Relaxed structures from a DFT study of interstitial H in amorphous InGaZnO4 (cooled at 270 K/ps)

They can include metastable forms and reference structures, such as a clean host or a free molecule. Learned potentials proposed many of the starting structures, and made any amorphous part.

A periodic cell (Ga24HIn24O96Zn24, charge +1), relaxed in r2SCAN:
169
Lattice="12.9055 0 0 0 12.9055 0 0 0 12.9055" pbc="T T T"
Zn 11.796 2.001 0.08
O 6.141 9.652 0.088
Zn 11.051 11.158 0.101
Ga 4.021 2.837 0.343
In 10.244 7.699 0.287
O 0.546 0.991 0.43
O 2.996 9.91 0.588
Zn 1.439 11.328 0.738
In 3.717 6.314 0.78
In 0.46 6.948 0.828
O 10.649 5.69 0.934
O 12.663 10.514 0.876
O 5.5 12.454 0.954
O 8.048 4.05 1.148
O 1.149 4.974 1.125
O 9.275 11.271 1.186
O 8.51 8.553 1.252
O 5.498 2.752 1.556
In 9.632 0.474 1.651
O 10.665 2.482 1.716
Zn 9.813 4.218 1.837
O 2.989 2.312 1.932
O 11.742 7.903 1.881
In 6.543 8.62 1.937
Ga 1.401 1.263 2.029
O 4.631 7.818 2.07
O 1.932 7.651 2.229
Ga 3.177 9.018 2.189
O 1.92 12.433 2.273
Ga 6.838 3.688 2.385
O 3.773 5.244 2.586
Zn 12.307 9.664 2.558
Zn 6.464 11.999 2.61
Zn 9.094 9.958 2.695
In 2.001 4.172 2.899
O 8.037 0.219 2.961
O 11.229 0.251 3.086
O 0.612 2.556 3.074
Zn 10.77 6.657 3.072
In 4.704 1.818 3.227
O 7.119 10.24 3.205
O 6.523 5.151 3.478
O 9.551 5.138 3.618
O 3.703 10.019 3.602
In 11.555 2.28 3.71
O 10.746 10.208 3.801
O 4.92 12.744 3.797
O 6.82 2.529 3.931
In 4.714 6.5 3.938
In 2.918 11.879 3.948
O 6.57 7.602 3.958
O 9.26 7.74 3.974
O 0.749 9.4 3.956
Ga 8.037 6.268 4.079
In 1.344 7.388 4.214
Ga 11.035 11.947 4.412
Ga 8.1 1.202 4.49
O 9.591 2.295 4.624
O 1.672 5.352 4.628
O 12.157 7.081 4.563
O 4.187 3.112 4.754
O 2.353 0.707 4.932
O 3.3 7.762 5.152
In 6.905 9.244 5.197
O 12.748 11.895 5.195
O 11.714 4.107 5.285
In 6.07 3.997 5.385
In 10.45 8.611 5.455
Ga 3.635 9.525 5.591
Ga 0.501 10.215 5.561
Zn 5.48 12.28 5.627
O 9.894 12.706 5.631
O 12.55 1.771 5.742
In 9.581 4.103 5.673
O 7.882 5.36 5.775
O 7.194 0.307 5.876
Ga 0.825 0.367 5.881
O 4.759 5.6 5.937
Ga 12.009 5.847 5.882
O 8.723 9.842 5.893
O 5.261 10.38 5.864
O 2.268 10.742 5.882
Zn 3.369 1.967 6.036
Zn 2.807 5.01 6.18
O 10.46 6.578 6.645
O 12.107 9.381 6.559
Zn 10.691 1.28 6.677
Ga 0.184 3.339 6.666
O 2.175 3.261 6.945
In 8.656 11.643 6.904
O 4.636 0.584 7.039
O 6.591 2.94 7.04
O 6.625 7.955 6.955
O 0.298 5.178 7.123
O 9.909 2.913 7.366
Zn 8.106 6.46 7.361
In 4.846 7.054 7.549
O 1.54 0.405 7.602
Ga 6.509 1.185 7.616
O 3.631 8.886 7.813
O 11.706 0.192 7.935
O 3.007 6.145 7.981
Ga 3.279 0.169 8.257
Zn 11.486 9.835 8.337
O 7.517 12.667 8.34
O 9.759 10.803 8.431
O 12.666 2.85 8.473
Zn 10.638 6.829 8.564
O 8.734 7.84 8.582
Zn 2.087 8.07 8.634
Ga 0.17 1.078 8.737
O 8.029 5.103 8.779
H 2.955 5.673 8.832
Ga 7.096 8.626 8.816
Zn 2.702 3.389 8.896
Zn 6.633 3.781 8.856
O 6.215 10.344 8.855
Ga 0.279 5.367 8.995
O 0.538 7.161 8.983
Ga 4.389 10.031 9.097
O 3.211 11.462 9.092
In 10.551 3.177 9.309
O 3.304 1.575 9.425
O 6.385 1.843 9.403
O 11.384 5.2 9.509
O 5.687 7.539 9.476
O 11.155 8.37 9.52
O 4.585 4.033 9.597
In 10.666 12.236 9.578
O 12.274 10.93 9.816
Ga 7.068 11.749 9.87
O 1.644 4.608 9.962
O 10.234 1.273 10.079
Ga 4.822 2.249 10.232
In 1.349 11.273 10.226
O 0.715 0.447 10.353
Zn 9.472 8.499 10.422
O 1.573 9.209 10.352
Zn 12.763 8.167 10.549
Ga 8.332 5.355 10.573
O 7.512 8.992 10.801
O 4.349 9.533 10.933
O 8.56 11.767 10.982
O 9.483 3.874 11.081
O 6.853 4.46 11.197
Zn 5.068 5.208 11.163
O 5.811 12.242 11.157
O 9.371 6.648 11.364
Ga 5.828 8.34 11.357
Zn 9.215 0.697 11.554
In 11.083 5.164 11.793
Zn 2.721 8.686 11.811
Ga 1.662 0.872 11.864
O 12.397 3.54 11.922
O 5.131 1.952 12.004
O 2.55 2.414 12.032
O 12.159 7.05 12.024
O 2.429 12.047 12.006
In 1.515 4.252 12.051
O 10.176 9.506 12.082
O 5.201 6.869 12.21
Zn 7.842 3.25 12.33
O 2.175 7.008 12.441
Ga 6.25 0.585 12.529
In 8.217 10.23 12.527
In 4.525 11.098 12.51
O 3.752 4.543 12.566
O 10.744 0.262 12.748
O 7.903 1.328 12.783

A periodic cell (Ga24HIn24O96Zn24, charge +1), relaxed in HSE06:
169
Lattice="12.9055 0 0 0 12.9055 0 0 0 12.9055" pbc="T T T"
Zn 11.78 1.997 0.085
O 6.138 9.64 0.101
Zn 11.033 11.128 0.123
In 10.227 7.664 0.299
O 0.538 0.999 0.425
Ga 4.023 2.839 0.35
O 2.997 9.93 0.594
Zn 1.421 11.337 0.75
In 3.731 6.309 0.769
In 0.464 6.94 0.827
O 10.628 5.668 0.901
O 12.652 10.51 0.901
O 5.52 12.433 0.928
O 1.145 4.973 1.102
O 8.037 4.018 1.152
O 9.258 11.256 1.189
O 8.498 8.526 1.276
In 9.631 0.456 1.646
O 5.479 2.761 1.58
O 10.649 2.469 1.722
Zn 9.798 4.218 1.833
O 2.983 2.332 1.947
O 11.732 7.868 1.881
In 6.537 8.624 1.95
Ga 1.398 1.288 2.016
O 4.627 7.824 2.072
O 1.904 7.667 2.237
Ga 3.166 9.008 2.173
O 1.912 12.462 2.266
Ga 6.829 3.694 2.392
O 3.762 5.264 2.577
Zn 12.298 9.63 2.569
Zn 6.469 12.004 2.6
Zn 9.082 9.955 2.698
O 8.036 0.237 2.948
In 1.987 4.192 2.872
O 0.591 2.581 3.042
O 11.205 0.241 3.096
Zn 10.77 6.665 3.115
In 4.696 1.84 3.244
O 7.109 10.234 3.213
O 6.521 5.153 3.489
O 9.544 5.141 3.614
O 3.67 10.053 3.562
In 11.552 2.259 3.687
O 10.733 10.207 3.815
O 4.911 12.766 3.792
O 6.827 2.546 3.937
In 4.717 6.5 3.929
In 2.912 11.914 3.926
O 6.57 7.6 3.961
O 9.258 7.735 4.023
O 0.735 9.381 3.974
Ga 8.038 6.264 4.093
In 1.338 7.379 4.212
Ga 11.033 11.941 4.425
Ga 8.091 1.215 4.478
O 9.604 2.279 4.633
O 1.689 5.351 4.603
O 12.168 7.073 4.578
O 4.21 3.106 4.78
O 2.337 0.716 4.918
O 3.303 7.777 5.111
In 6.912 9.227 5.21
O 12.754 11.906 5.192
O 11.689 4.137 5.316
In 6.071 4.007 5.394
In 10.436 8.635 5.481
Ga 3.632 9.545 5.489
Ga 0.501 10.225 5.557
Zn 5.492 12.276 5.617
O 12.573 1.81 5.709
In 9.576 4.082 5.665
O 9.916 12.693 5.663
O 7.904 5.347 5.779
O 5.259 10.365 5.821
O 7.207 0.31 5.867
Ga 0.816 0.383 5.883
O 4.769 5.62 5.924
Ga 11.982 5.872 5.914
O 8.706 9.853 5.923
O 2.273 10.744 5.851
Zn 3.347 1.964 6.037
Zn 2.82 5.012 6.162
Zn 10.713 1.305 6.646
Ga 0.187 3.374 6.647
O 12.097 9.406 6.554
O 10.463 6.64 6.673
O 2.177 3.28 6.944
In 8.655 11.655 6.918
O 4.648 0.579 7.033
O 6.59 2.938 7.032
O 6.622 7.942 6.966
O 0.302 5.205 7.118
O 9.911 2.915 7.37
Zn 8.118 6.468 7.369
In 4.833 7.076 7.545
O 1.601 0.456 7.574
Ga 6.501 1.183 7.607
O 11.813 0.268 7.882
O 3.618 8.867 7.854
O 3.022 6.129 7.97
Ga 3.315 0.168 8.266
Zn 11.48 9.835 8.344
O 7.453 12.626 8.324
O 9.809 10.895 8.433
O 12.68 2.895 8.46
Zn 10.649 6.832 8.599
O 8.732 7.862 8.595
Ga 0.263 1.149 8.715
Zn 2.076 8.063 8.664
Zn 6.645 3.778 8.845
O 8.029 5.113 8.783
H 2.967 5.675 8.824
Ga 7.081 8.599 8.845
Zn 2.746 3.408 8.889
O 6.196 10.309 8.882
Ga 0.288 5.337 8.995
O 0.547 7.13 9.018
Ga 4.375 10.01 9.114
O 3.213 11.459 9.086
In 10.552 3.17 9.303
O 3.333 1.581 9.42
O 6.397 1.842 9.391
O 11.392 5.186 9.506
O 5.669 7.516 9.48
O 11.161 8.386 9.535
In 10.804 12.31 9.492
O 4.608 4.024 9.601
O 12.324 10.958 9.771
Ga 7.013 11.736 9.873
O 1.65 4.587 9.971
O 10.229 1.259 10.063
Ga 4.845 2.246 10.235
In 1.375 11.279 10.22
O 0.737 0.469 10.328
Zn 9.47 8.486 10.439
O 1.563 9.218 10.367
Ga 8.347 5.338 10.573
Zn 12.763 8.146 10.563
O 7.496 8.944 10.823
O 4.347 9.522 10.95
O 8.442 11.72 11.034
O 9.502 3.864 11.062
O 5.726 12.261 11.125
O 6.874 4.455 11.202
Zn 5.088 5.19 11.177
O 9.386 6.629 11.355
Ga 5.814 8.32 11.364
Zn 9.211 0.592 11.527
In 11.091 5.155 11.786
Zn 2.703 8.712 11.83
Ga 1.652 0.864 11.864
O 12.397 3.537 11.926
O 5.139 1.965 12.011
In 1.512 4.219 12.049
O 12.165 7.031 12.039
O 2.396 12.04 12.002
O 2.548 2.396 12.06
O 10.154 9.471 12.113
O 5.213 6.851 12.226
Zn 7.851 3.226 12.326
Ga 6.243 0.57 12.498
O 2.19 7.035 12.477
In 8.201 10.195 12.541
In 4.534 11.083 12.515
O 3.743 4.537 12.566
O 7.896 1.305 12.728
O 10.728 0.243 12.753

A periodic cell (Ga24HIn24O96Zn24, charge +1), relaxed in r2SCAN:
169
Lattice="12.9055 0 0 0 12.9055 0 0 0 12.9055" pbc="T T T"
Zn 11.783 2.018 0.124
O 6.144 9.767 0.122
Zn 11.059 11.175 0.149
Ga 4.045 2.885 0.222
In 10.242 7.73 0.291
O 0.542 1.025 0.447
O 3.025 9.939 0.633
In 3.678 6.344 0.838
In 0.46 6.976 0.84
Zn 1.456 11.318 0.759
O 12.67 10.528 0.91
O 5.465 12.61 0.907
O 10.641 5.714 0.972
O 8.08 4.069 1.147
O 1.151 4.992 1.156
O 8.488 8.564 1.232
O 9.273 11.272 1.218
O 5.512 2.741 1.423
In 9.63 0.461 1.71
O 10.665 2.478 1.782
O 2.993 2.332 1.868
Zn 9.825 4.219 1.867
O 11.737 7.919 1.888
In 6.517 8.598 1.907
Ga 1.419 1.276 2.042
O 4.612 7.827 2.135
O 1.931 7.655 2.247
Ga 3.172 9.034 2.235
Ga 6.824 3.679 2.321
O 1.92 12.443 2.282
O 3.783 5.24 2.613
Zn 12.292 9.669 2.584
Zn 6.446 11.996 2.552
Zn 9.05 9.94 2.715
In 2.029 4.159 2.933
O 8.027 0.189 2.98
O 11.22 0.222 3.132
In 4.718 1.752 3.084
O 0.625 2.549 3.114
Zn 10.774 6.632 3.062
O 7.07 10.227 3.187
O 6.535 5.118 3.454
In 11.556 2.239 3.745
O 9.557 5.088 3.66
O 3.666 9.995 3.676
O 4.869 12.697 3.73
O 6.798 2.472 3.811
O 10.709 10.188 3.811
O 9.262 7.701 3.937
In 4.701 6.492 3.989
O 6.572 7.568 3.96
O 0.719 9.378 3.984
In 2.857 11.83 3.976
Ga 8.033 6.237 4.07
In 1.326 7.365 4.229
Ga 8.031 1.182 4.519
Ga 11 11.914 4.453
O 12.133 7.042 4.577
O 4.211 3.014 4.653
O 1.659 5.333 4.659
O 9.586 2.209 4.756
O 2.289 0.662 4.941
O 3.267 7.731 5.179
In 6.834 9.214 5.191
O 12.714 11.858 5.225
In 6.044 3.941 5.303
O 11.655 4.095 5.376
In 10.416 8.589 5.444
Zn 5.389 12.214 5.547
Ga 0.473 10.179 5.598
In 9.521 4.066 5.694
Ga 3.593 9.467 5.734
O 9.84 12.637 5.662
O 7.142 0.117 5.812
O 12.461 1.734 5.76
O 7.869 5.362 5.787
Ga 0.767 0.348 5.894
Zn 3.277 2.004 5.935
O 4.789 5.516 5.921
Ga 11.955 5.861 5.939
O 8.664 9.768 5.888
O 5.224 10.343 5.904
O 2.226 10.701 5.946
Zn 2.708 5.141 6.321
O 7.052 2.7 6.613
Ga 0.134 3.334 6.62
O 12.051 9.359 6.561
Zn 10.54 1.294 6.667
O 10.419 6.616 6.689
O 2.06 3.237 6.845
In 8.588 11.567 6.901
O 4.621 0.589 6.974
O 6.581 7.918 6.996
O 0.246 5.175 7.172
Zn 8.142 6.538 7.315
Ga 6.474 1.109 7.462
O 1.49 0.367 7.619
O 9.775 2.935 7.553
In 4.872 6.913 7.641
O 3.673 8.891 7.826
O 11.534 0.17 7.911
O 3.051 6.08 8.008
Ga 3.272 0.246 8.243
Zn 7.724 3.408 8.316
Zn 11.475 9.826 8.341
O 9.678 10.722 8.442
O 7.528 12.717 8.352
O 12.769 2.741 8.478
Zn 10.579 6.813 8.636
Zn 2.228 7.832 8.561
O 8.706 7.869 8.624
Ga 0.045 0.899 8.735
O 8.28 5.148 8.733
Ga 7.064 8.638 8.829
O 6.216 10.367 8.842
Zn 2.022 3.103 8.865
Ga 0.33 5.492 9.023
O 0.549 7.266 8.976
O 6.419 2.133 9.083
Ga 4.376 10.076 9.094
O 3.243 11.549 9.108
O 3.402 1.802 9.229
H 3.787 4.791 9.3
In 10.749 3.171 9.436
O 11.444 5.219 9.546
O 11.153 8.377 9.549
O 5.71 7.55 9.575
In 10.527 12.181 9.591
O 4.612 4.427 9.681
O 12.281 11.03 9.718
Ga 7.089 11.745 9.864
Ga 4.915 2.591 9.994
O 1.546 4.548 10.007
O 10.388 1.265 10.168
In 1.365 11.283 10.229
O 0.823 0.474 10.323
Zn 9.462 8.557 10.43
O 1.552 9.263 10.459
Ga 8.354 5.374 10.555
Zn 12.78 8.232 10.567
O 7.517 9.095 10.829
O 4.35 9.606 10.943
O 8.616 11.825 10.953
O 9.505 3.885 11.083
O 5.838 12.288 11.127
O 6.895 4.577 11.274
Zn 5.197 5.424 11.297
O 9.391 6.677 11.359
Ga 5.834 8.442 11.394
Zn 9.263 0.76 11.6
O 5.167 2.112 11.77
In 11.078 5.204 11.825
Ga 1.666 0.885 11.902
O 12.357 3.541 11.938
Zn 2.733 8.729 11.856
O 2.542 2.442 11.998
O 12.164 7.074 12.034
O 2.444 12.076 12.041
In 1.496 4.274 12.092
O 10.188 9.552 12.095
Zn 7.864 3.303 12.321
Ga 6.2 0.713 12.429
O 5.249 7.028 12.376
O 2.177 7.037 12.458
In 8.227 10.28 12.548
In 4.52 11.176 12.519
O 3.757 4.619 12.551
O 7.876 1.384 12.721
O 10.74 0.278 12.822

A periodic cell (Ga24HIn24O96Zn24, charge +1), relaxed in HSE06:
169
Lattice="12.9055 0 0 0 12.9055 0 0 0 12.9055" pbc="T T T"
Zn 11.78 2.02 0.141
O 6.152 9.762 0.117
Ga 4.048 2.891 0.232
Zn 11.053 11.158 0.161
In 10.236 7.707 0.303
O 0.545 1.036 0.448
O 3.037 9.965 0.652
In 3.705 6.347 0.822
In 0.473 6.975 0.838
Zn 1.452 11.332 0.767
O 12.665 10.544 0.939
O 5.473 12.59 0.883
O 10.613 5.706 0.958
O 1.143 4.995 1.142
O 8.08 4.028 1.153
O 8.487 8.552 1.244
O 9.257 11.271 1.201
O 5.495 2.741 1.447
In 9.646 0.448 1.719
O 10.663 2.469 1.804
O 2.991 2.353 1.893
Zn 9.818 4.215 1.871
O 11.741 7.894 1.883
In 6.52 8.61 1.901
Ga 1.42 1.299 2.038
O 4.62 7.84 2.128
Ga 3.171 9.028 2.23
Ga 6.822 3.673 2.325
O 1.915 7.672 2.257
O 1.911 12.469 2.287
Zn 6.448 12.008 2.538
O 3.774 5.264 2.6
Zn 12.292 9.645 2.592
Zn 9.043 9.951 2.704
In 2.015 4.184 2.905
O 8.032 0.204 2.965
O 11.212 0.215 3.146
In 4.708 1.776 3.109
O 0.613 2.571 3.097
Zn 10.783 6.633 3.088
O 7.061 10.226 3.18
O 6.544 5.113 3.455
In 11.563 2.22 3.739
O 9.559 5.085 3.663
O 3.63 10.016 3.663
O 4.86 12.719 3.728
O 6.801 2.478 3.815
O 10.698 10.19 3.814
O 6.58 7.566 3.948
In 4.713 6.493 3.968
O 9.27 7.688 3.972
O 0.706 9.357 4.005
In 2.854 11.859 3.961
Ga 8.041 6.231 4.077
In 1.326 7.356 4.225
Ga 8.029 1.185 4.508
Ga 10.999 11.907 4.465
O 1.682 5.332 4.639
O 12.151 7.023 4.588
O 4.233 3.008 4.692
O 9.591 2.204 4.756
O 2.277 0.659 4.947
O 3.273 7.734 5.15
In 6.842 9.2 5.183
O 12.71 11.862 5.237
In 6.055 3.948 5.301
O 11.641 4.113 5.419
In 10.406 8.607 5.456
Zn 5.396 12.208 5.542
Ga 0.471 10.184 5.598
O 12.474 1.759 5.744
In 9.523 4.055 5.683
Ga 3.587 9.48 5.654
O 9.839 12.635 5.665
O 7.143 0.127 5.801
O 7.889 5.35 5.786
Ga 0.756 0.357 5.901
Zn 3.269 1.991 5.946
O 4.817 5.537 5.889
O 8.652 9.78 5.883
O 5.226 10.324 5.864
O 2.226 10.699 5.929
Ga 11.942 5.876 5.967
Zn 2.752 5.114 6.284
Zn 10.542 1.312 6.646
O 7.017 2.704 6.621
Ga 0.132 3.354 6.632
O 12.042 9.371 6.554
O 10.424 6.66 6.704
O 2.056 3.242 6.846
In 8.579 11.575 6.886
O 4.615 0.57 6.982
O 6.605 7.914 6.994
O 0.25 5.199 7.186
Zn 8.161 6.538 7.321
Ga 6.459 1.107 7.459
O 9.757 2.943 7.549
O 1.497 0.386 7.615
In 4.892 6.937 7.609
O 3.668 8.862 7.837
O 11.552 0.221 7.894
O 3.12 6.023 7.99
Ga 3.271 0.23 8.252
Zn 7.709 3.41 8.311
Zn 11.48 9.842 8.345
O 7.491 12.688 8.33
O 9.689 10.761 8.414
O 12.754 2.76 8.475
Zn 2.26 7.738 8.519
O 8.709 7.878 8.64
Ga 0.062 0.925 8.733
O 8.265 5.15 8.739
Zn 10.578 6.82 8.656
Ga 7.065 8.629 8.844
Zn 2.058 3.126 8.859
O 6.198 10.344 8.857
Ga 0.316 5.475 9.043
O 0.605 7.24 9.049
O 6.419 2.117 9.083
Ga 4.358 10.052 9.1
O 3.223 11.529 9.103
O 3.41 1.791 9.227
H 3.863 4.807 9.221
In 10.728 3.167 9.421
O 11.434 5.209 9.545
O 11.174 8.388 9.546
In 10.534 12.217 9.536
O 5.703 7.547 9.562
O 4.619 4.403 9.691
O 12.283 11.092 9.674
Ga 7.071 11.733 9.857
Ga 4.918 2.574 9.994
O 1.53 4.53 10.022
O 10.364 1.265 10.158
In 1.35 11.305 10.236
O 0.836 0.495 10.319
Zn 9.476 8.546 10.439
Ga 8.366 5.37 10.556
Zn 12.777 8.228 10.596
O 1.478 9.327 10.58
O 7.51 9.073 10.835
O 4.342 9.594 10.95
O 8.593 11.792 10.941
O 9.517 3.886 11.071
O 5.815 12.284 11.109
O 6.914 4.591 11.288
Zn 5.203 5.409 11.295
O 9.406 6.668 11.354
Ga 5.826 8.433 11.387
Zn 9.258 0.702 11.6
O 5.156 2.11 11.774
In 11.079 5.196 11.831
Ga 1.667 0.886 11.906
Zn 2.713 8.76 11.886
O 2.541 2.439 12.03
O 12.357 3.551 11.965
O 2.438 12.085 12.044
In 1.491 4.254 12.096
O 12.167 7.048 12.053
O 10.18 9.523 12.115
Zn 7.869 3.295 12.314
Ga 6.189 0.702 12.407
O 5.261 7.019 12.372
O 2.197 7.059 12.495
In 8.227 10.26 12.539
In 4.526 11.167 12.513
O 3.756 4.617 12.558
O 7.857 1.376 12.672
O 10.731 0.277 12.836
